Calculated properties

PET-OMAD-S (machine-learned potential) gives chalcopyrite In0.5Ga0.5P ((001) in-plane biaxial strain of -1.5%) an E_strained − E_unstrained of 3.033 meV/atom and an average in-plane normal stress (+ tensile, − compressive) of -1.478 GPa.
GGA-PBEsol gives In4NPAs2 (P-42m, No. 111) (under an applied pressure of 0.5 GPa) (remark: doubtful) a D(E) averaged from about 0.2 eV below to about 0.2 eV above E_F of 0.073 states/eV per atom.
LAK predicts that Sr3Hf2SnO9 (P4/mmm) has a calculated direct gap E_g,dir of 4.500 eV.
GGA-PBE gives ordered Sn1.5Ge0.5C (Cmc21, No. 36) a formation enthalpy of 0.80 eV atom⁻¹.